First-principles data

When U2O5 [Cmmm, no. 65] is calculated with r2SCAN+rVV10, the net magnetic moment is 0.0 μB per atom.
When LiNiVF7 [P-1, no. 2] is calculated with r2SCAN+U, the net magnetic moment is 0.0 μB per atom.
We ran r2SCAN+rVV10 on RbFeSBr2 [Cmcm, no. 63] and found that its net magnetic moment is 0.0 μB per atom.
When MnCoSb2 [P-3m1, no. 164] is calculated with DFT-PBE, the net magnetic moment is 1.0 μB per atom.
When Bi2O2Se [P-3, no. 147] is calculated with r2SCAN+D4, the net magnetic moment is 0.0 μB per atom.
We ran DFT (r2SCAN) on ordered Ba0.5Sr0.5HfO3 [Pmc21, no. 26] and found that its net magnetic moment is 0.0 μB per atom.
We ran DFT (r2SCAN) on RbPbPS4 [P212121, no. 19] and found that its net magnetic moment is 0.0 μB per atom.
When Ag2Ba3O5Br [P4/mmm, no. 123] is calculated with r2SCAN+rVV10, the net magnetic moment is 0.0 μB per atom.
When Li3MgHg4 [Im-3m, no. 229] is calculated with DFT (r2SCAN), the net magnetic moment is 0.0 μB per atom.
When La2TiTaN5 [P4mm, no. 99] is calculated with DFT (r2SCAN), the net magnetic moment is 0.0 μB per atom.
We ran r2SCAN+rVV10 on (H2OCl)(SO3Cl) [Cm, no. 8] and found that its net magnetic moment is 0.0 μB per atom.
We ran r2SCAN+U on KNiCl3 [Pm-3m, no. 221] and found that its net magnetic moment is 0.0 μB per atom.
When TaOCl2 [Pmmn, no. 59] is calculated with r2SCAN+rVV10, the net magnetic moment is 0.0 μB per atom.
We ran DFT-PBE on ZrRuGe [Ima2, no. 46] and found that its net magnetic moment is 0.0 μB per atom.
When TiBeGe [I4/mmm] is calculated with DFT (r2SCAN), the net magnetic moment is 0.0 μB per atom.
When Cs3EuAlTe4 [C2, no. 5] is calculated with DFT-PBE, the net magnetic moment is 0.8 μB per atom.
We ran DFT-PBE on Bi2O3 [C2/c, no. 15] and found that its net magnetic moment is 0.0 μB per atom.
We ran r2SCAN+U on K2CoI3Br2 [P-4, no. 81] (remark: the magnetic order is undecided) and found that its net magnetic moment is 0.4 μB per atom.
When SrB2P2O9 [C2, no. 5] is calculated with DFT (r2SCAN), the net magnetic moment is 0.0 μB per atom.
We ran DFT-PBE on VBe12 [I4/mmm, no. 139] and found that its net magnetic moment is 0.0 μB per atom.
When TlFeO2 [I-42d, no. 122] is calculated with hybrid DFT (HSE06), the net magnetic moment is 0.0 μB per atom.
When KIF6 [Pmn21] is calculated with DFT (r2SCAN), the net magnetic moment is 0.0 μB per atom.
We ran r2SCAN+U on MnO [Pm-3n, no. 223] and found that its net magnetic moment is 0.0 μB per atom.
When TlPdF3 [Pm-3m, no. 221] is calculated with DFT (r2SCAN), the net magnetic moment is 0.4 μB per atom.